G0W0@ωB97X-D3(BJ)//ωB97X-D3(BJ) predicts that gaseous LuMe (name: methyllutetium) (remark: not checked against measurements) has a binding energy of occupied level 7 (counted from the highest, with levels of like energy grouped) of 36.5 eV. G0W0@ωB97X-D3(BJ)//ωB97X-D3(BJ) predicts that gaseous Mo(PhEt)2 (name: bis(ethylbenzene)molybdenum) (remark: not checked against measurements) has a binding energy of occupied level 7 (counted from the highest, with levels of like energy grouped) of 11.5 eV, a binding energy of occupied level 8 (counted from the highest, with levels of like energy grouped) of 11.6 eV, a binding energy of occupied level 9 (counted from the highest, with levels of like energy grouped) of 11.9 eV, a binding energy of occupied level 10 (counted from the highest, with levels of like energy grouped) of 12.4 eV, a binding energy of occupied level 11 (counted from the highest, with levels of like energy grouped) of 12.9 eV and a binding energy of occupied level 12 (counted from the highest, with levels of like energy grouped) of 13.4 eV. G0W0@ωB97X-D3(BJ)//ωB97X-D3(BJ) gives gaseous MoCl4(OEt) (name: tetrachloro(ethoxo)molybdenum) (remark: not checked against measurements) a binding energy of occupied level 7 (counted from the highest, with levels of like energy grouped) of 11.9 eV, a binding energy of occupied level 8 (counted from the highest, with levels of like energy grouped) of 12.5 eV, a binding energy of occupied level 9 (counted from the highest, with levels of like energy grouped) of 12.7 eV, a binding energy of occupied level 10 (counted from the highest, with levels of like energy grouped) of 12.9 eV, a binding energy of occupied level 11 (counted from the highest, with levels of like energy grouped) of 13.3 eV and a binding energy of occupied level 12 (counted from the highest, with levels of like energy grouped) of 13.6 eV. G0W0@ωB97X-D3(BJ)//ωB97X-D3(BJ) predicts that gaseous NF2 (name: nitrogen difluoride) (remark: not checked against measurements) has a binding energy of occupied level 7 (counted from the highest, with levels of like energy grouped) of 19.4 eV, a binding energy of occupied level 8 (counted from the highest, with levels of like energy grouped) of 19.9 eV, a binding energy of occupied level 9 (counted from the highest, with levels of like energy grouped) of 20.9 eV, a binding energy of occupied level 10 (counted from the highest, with levels of like energy grouped) of 25.7 eV, a binding energy of occupied level 11 (counted from the highest, with levels of like energy grouped) of 27.0 eV and a binding energy of occupied level 12 (counted from the highest, with levels of like energy grouped) of 39.4 eV. G0W0@ωB97X-D3(BJ)//ωB97X-D3(BJ) predicts that gaseous Rh(CO) (name: carbonylrhodium) (remark: not checked against measurements) has a binding energy of occupied level 7 (counted from the highest, with levels of like energy grouped) of 15.4 eV, a binding energy of occupied level 8 (counted from the highest, with levels of like energy grouped) of 18.6 eV and a binding energy of occupied level 9 (counted from the highest, with levels of like energy grouped) of 34.3 eV. G0W0@ωB97X-D3(BJ)//ωB97X-D3(BJ) predicts that gaseous Mo(allyl)(CO) (name: (allyl)(carbonyl)molybdenum) (remark: not checked against measurements; a ground state's spin is unsure) has a binding energy of occupied level 7 (counted from the highest, with levels of like energy grouped) of 12.9 eV, a binding energy of occupied level 8 (counted from the highest, with levels of like energy grouped) of 13.5 eV, a binding energy of occupied level 9 (counted from the highest, with levels of like energy grouped) of 13.6 eV, a binding energy of occupied level 10 (counted from the highest, with levels of like energy grouped) of 13.6 eV, a binding energy of occupied level 11 (counted from the highest, with levels of like energy grouped) of 14.4 eV and a binding energy of occupied level 12 (counted from the highest, with levels of like energy grouped) of 16.1 eV. G0W0@ωB97X-D3(BJ)//ωB97X-D3(BJ) gives gaseous ZrCl4 (name: zirconium tetrachloride) (remark: not checked against measurements) a binding energy of occupied level 7 (counted from the highest, with levels of like energy grouped) of 25.1 eV and a binding energy of occupied level 8 (counted from the highest, with levels of like energy grouped) of 39.1 eV. G0W0@ωB97X-D3(BJ)//ωB97X-D3(BJ) predicts that gaseous Ge(NH2)2 (name: diamidogermanium) has a binding energy of occupied level 7 (counted from the highest, with levels of like energy grouped) of 17.3 eV. G0W0@ωB97X-D3(BJ)//ωB97X-D3(BJ) predicts that gaseous RuMe(CO) (name: carbonyl(methyl)ruthenium) (remark: not checked against measurements) has a binding energy of occupied level 7 (counted from the highest, with levels of like energy grouped) of 10.3 eV, a binding energy of occupied level 8 (counted from the highest, with levels of like energy grouped) of 13.6 eV, a binding energy of occupied level 9 (counted from the highest, with levels of like energy grouped) of 13.7 eV, a binding energy of occupied level 10 (counted from the highest, with levels of like energy grouped) of 14.8 eV, a binding energy of occupied level 11 (counted from the highest, with levels of like energy grouped) of 14.8 eV and a binding energy of occupied level 12 (counted from the highest, with levels of like energy grouped) of 18.0 eV.